Calculated properties

RbCSeF3 (P21/c) by DFT (PBEsol) (remark: without LO-TO splitting) => maximum zone-center phonon frequency (no LO-TO splitting) 1037 cm-1